{"compound": "cubic ordered Cs0.75Rb0.25I", "space_group": "Pm-3m, No. 221", "method": "r2SCAN+rVV10", "shear modulus [GPa]": 5, "Young's modulus [GPa]": 13}
{"compound": "monoclinic CoP2O7", "space_group": "P2_1, No. 4", "method": "r2SCAN+U", "calculated band gap [eV]": 1.32}
{"compound": "monoclinic As2O3", "space_group": "P2_1, No. 4", "method": "r2SCAN+D4", "density [g/cm³]": 4.07, "energy above competing phases [meV/atom]": 10, "measured": "As2O3 (cubic, Fd-3m): density = 3.86 g/cm³"}
{"compound": "tetragonal Li13Pd3", "space_group": "P4/m, No. 83", "method": "r2SCAN meta-GGA", "density [g/cm³]": 2.71, "energy above competing phases [meV/atom]": 9, "cohesive energy [eV/atom]": 2.25, "states at Fermi level [per eV per atom]": 0.29}
{"compound": "orthorhombic KVOF3", "space_group": "Aea2, No. 41", "method": "r2SCAN+rVV10", "volume [Å³/atom]": 16.1}
{"compound": "Al2TeO6", "space_group": "P42/mnm", "method": "diffusion Monte Carlo on cohesion (with LDA's fixed nodes)", "cohesive energy by diffusion Monte Carlo [eV per atom]": 5.20}
{"compound": "InCrSe2", "space_group": "P63/mmc", "method": "a test of r2SCAN's magnetic order (no splitting calculated)", "mean altermagnetic splitting in HSE06 [eV]": 0.000}
{"compound": "hexagonal LaCu4Zn", "space_group": "P-6m2, No. 187", "method": "r2SCAN meta-GGA", "energy above competing phases [meV/atom]": 23, "states at Fermi level [per eV per atom]": 0.64}
{"compound": "hexagonal AcCl2F", "space_group": "P6_3/mmc, No. 194", "method": "HSE06 hybrid DFT", "calculated least direct gap [eV]": 6.05}
{"compound": "tetragonal Ni15Al4Sn", "space_group": "P4/mmm, No. 123", "method": "r2SCAN meta-GGA", "remark": "the magnetic order is undecided", "largest atomic moment [μB]": 0.40, "magnetisation [T]": 0.20, "size of the spin polarisation at Fermi level [%]": 62, "lead of parallel spins over the best other order [meV per magnetic atom]": 0.0}
{"compound": "rhombohedral Cr2Fe3Ge2", "space_group": "R3m, No. 160", "method": "GGA-PBE", "formation energy [eV/atom]": -0.03}
{"compound": "WRuB4", "space_group": "P-6m2", "method": "GGA-PBE", "density [g/cm³]": 9.79, "energy above competing phases [meV/atom]": 4, "cohesive energy [eV/atom]": 7.00, "states at Fermi level [per eV per atom]": 0.35}